First-principles data

crystal & case & theory & remark & result \\
\hline
amorphous Ga-Zn oxide (Ga:Zn = 1:2) & O vacancy (charge +1; the missing O was bonded to 1 Ga and 3 Zn; nearest metals Ga at 1.9 Å, Zn at 2.2 Å, Zn at 2.3 Å, Zn at 2.5 Å and Zn at 3.5 Å) & r2SCAN meta-GGA & not checked against measurements; a learned potential made the glass; it may ionize in a larger cell; this form is never the stable one in HSE06 & standard deviation of the complete electron paramagnetic resonance line shape from hyperfine coupling to indium, gallium and hydrogen nuclei 101.2 mT; residual In, Ga and H hyperfine-induced ESR width without the dominant nucleus (SD of the full spectrum about its centre) 1.5 mT; spin participation number divided by the number of atoms in the cell (N ≈ 160) 0.039 \\
amorphous InGaZnO$_4$ generated with a cooling rate of 270 K/ps & interstitial H (charge 0; as H on metal; nearest metals Zn at 1.8 Å, In at 2.1 Å, In at 2.7 Å, Ga at 3.2 Å and In at 3.5 Å) & LAK on r2SCAN geometries & not checked against measurements; a learned potential made the glass; the structure isn't a minimum in HSE06; this form is never the stable one in HSE06 & standard deviation of the complete electron paramagnetic resonance line shape from hyperfine coupling to indium, gallium and hydrogen nuclei 28.1 mT; residual In, Ga and H hyperfine-induced ESR width without the dominant nucleus (SD of the full spectrum about its centre) 14.9 mT; spin participation number divided by the number of atoms in the cell (N ≈ 170) 0.049 \\
non-crystalline In–Ga–Zn oxide with [In]:[Ga]:[Zn] = 4:2:3 & interstitial H (charge 0; as H on metal; nearest metals Zn at 1.8 Å, Ga at 2.6 Å, Zn at 2.8 Å, In at 2.8 Å and In at 3.1 Å) & r2SCAN meta-GGA & not checked against measurements; a learned potential made the glass; the structure isn't a minimum in HSE06; this form is never the stable one in HSE06 & standard deviation of the complete electron paramagnetic resonance line shape from hyperfine coupling to indium, gallium and hydrogen nuclei 20.0 mT; residual In, Ga and H hyperfine-induced ESR width without the dominant nucleus (SD of the full spectrum about its centre) 9.3 mT; spin participation number divided by the number of atoms in the cell (N ≈ 170) 0.031 \\
amorphous In-Ga-Zn oxide (In:Ga:Zn = 1:1:4) & O vacancy (charge +1; the missing O was bonded to 1 Ga and 2 Zn; nearest metals Ga at 1.8 Å, Zn at 2.0 Å, Zn at 2.3 Å, Zn at 3.1 Å and Zn at 3.1 Å) & LAK on r2SCAN geometries & not checked against measurements; a learned potential made the glass; this form is never the stable one in HSE06 & standard deviation of the complete electron paramagnetic resonance line shape from hyperfine coupling to indium, gallium and hydrogen nuclei 83.6 mT; residual In, Ga and H hyperfine-induced ESR width without the dominant nucleus (SD of the full spectrum about its centre) 11.5 mT; spin participation number divided by the number of atoms in the cell (N ≈ 160) 0.044 \\